DFT results

[r²SCAN+U] rhombohedral NiPtO3 (0001) (No. 161) (remark: may be polar): surface energy σ = 1.77 J/m²
[HSE06] Mg2HgCdS4 (P-42m): calculated bandgap = 2.54 eV
[HSE06] Al4SiO8 (C2/m): calculated bandgap = 6.63 eV [measured: Al4SiO8 (mullite, Pbam): band gap = 7.7 eV (single crystal, electron energy loss)]
[isotropic Eliashberg theory in r²SCAN] CuBe3Al2 (P63/mmc): r2SCAN superconducting transition temperature from isotropic Eliashberg theory = 0.5 K
[r²SCAN+DMFT at 600 K with a fixed double counting, paramagnetic, with an assumed rate for phonons] rhombohedral TbFe6Ge4 (No. 166), double counting: fixed, bands: r2scan, kelvin: 600: dc resistivity ρ at T = 600 K (DMFT) = 157 uOhm cm
[Boltzmann equation in r²SCAN, with Zn's mass set to 112.4] cubic Cd3ZnSe4 (No. 215), temperature: 300, mass of: Zn, mass: 112.4: off-diagonal share of the phonon thermal conductivity at 300 K from r2SCAN Boltzmann transport with one atomic species assigned a different mass = 2.43 %, four-phonon scattering fraction for heat-carrying modes at 300 K from the Boltzmann transport equation with r2SCAN and an altered atomic mass for one element = 30.9 %, phonon MFP at 50% κ_L accumulation at 300 K from the r2SCAN BTE with the atomic mass of one element modified = 169.2 nm, lattice thermal conductivity along the a axis at 300 K from the Boltzmann transport equation in r2SCAN with the atomic mass of one element changed = 6.86 W/m·K, phonon thermal conductivity along the b axis at T = 300 K from r²SCAN Boltzmann transport calculations with the mass of one atomic species modified = 6.86 W/m·K, c-axis lattice thermal conductivity at 300 K from the Boltzmann transport equation in r2SCAN with the atomic mass of one element altered = 6.86 W/m·K
[r²SCAN] orthorhombic Ni2RhIr2 (001) (No. 71): surface energy σ = 2.51 J/m²
[r²SCAN] rhombohedral SrPt2Al (No. 166): α²F-weighted log-average phonon energy from r2SCAN = 11.4 meV, λ⟨ω²⟩ (r2SCAN) = 82 meV²
[r²SCAN] tetragonal TaMo2N (No. 129): density = 12.17 g/cc, ΔE vs. competing phases = 24 meV per atom, DOS at the Fermi level = 0.26 per eV per atom
[phonons alone in PBEsol, at 300 K] V4NiB4 (C2/m): electron mean free path at 300 K = 6.0 nm
[r²SCAN+rVV10] cubic CaHfF6 (No. 225): volume per atom = 19.1 A^3/atom
[r²SCAN] monoclinic Pb2GeTa4O13 (011) (No. 4): surface energy σ = 0.91 J/m²
[r²SCAN+rVV10] trigonal KAl2GeAs (No. 164): formation energy = -0.43 eV per atom
[r²SCAN] orthorhombic Ge3SiO8 (No. 65): volume per atom = 8.9 A^3/atom
[r²SCAN+rVV10] tetragonal Cu2GaAlTe4 (No. 82): net spin moment = 0.00 μ_B/atom
[r²SCAN, with independent particles] TaNbNi4Zn2 (P4/mmm): extinction coefficient k of the film at 365 nm = 3.06, film refractive index at 365 nm = 3.51
[r²SCAN's bands fitted to HSE06's (with spin-orbit coupling)] zinc-blende GaAs (F-43m): E_g of the adopted band structure in HSE06 with spin-orbit interaction = 1.26 eV
[r²SCAN+U] monoclinic Mg4VO5 (No. 12): bulk modulus B_0 = 170 GPa
[r²SCAN] RhGa6 (C2/c), (11-1) surface: surface energy σ = 0.69 J/m²
[AMSET without the carriers' screening of phonons (r²SCAN's bands fitted to HSE06's, with spin-orbit coupling)] orthorhombic BiCuSe2 (No. 62), temperature: 600, bands: hse06, carriers: electrons, doping: 19: electron mobility at 600 K (AMSET) = 17 cm²/Vs, second-best-axis μ_n at 600 K computed with AMSET = 17 cm²/Vs, POP share of the total electron scattering rate at 600 K (pure crystal) = 88 %, polar optical phonon scattering rate of electrons in the pure crystal at 600 K = 131.2 per ps, AMSET carrier mobility at an n-type doping level of 10¹⁹ cm⁻³ and T = 600 K = 15 cm²/Vs, electrical conductivity at an electron concentration of 10¹⁹ cm⁻³ and 600 K (AMSET) = 24 S/cm
[r²SCAN] KMnTe2 (I-4m2): bulk modulus B_0 = 23 GPa
[r²SCAN] cubic Gd2Te2O7 (No. 227): bulk modulus B_0 = 153 GPa
[Boltzmann equation in r²SCAN] hexagonal Be4SeO7 (No. 186), temperature: 300: r²SCAN-calculated mean κ_ph at 300 K = 49.2 W/m·K, smallest eigenvalue of the κ_L tensor at 300 K (r2SCAN-BTE) = 43.85 W/m·K, lattice thermal conductivity anisotropy ratio κ_max/κ_min at 300 K (BTE, r2SCAN) = 1.18, mean relative spectral width of the phonon modes at 300 K from Boltzmann transport theory at the r²SCAN level = 0.43 %, proportion of κ_L due to wave-like phonon tunnelling at 300 K (Boltzmann equation, r2SCAN) = 0.80 %
[r²SCAN+rVV10] rhombohedral BiI3 (10-17): surface energy σ = 0.19 J/m²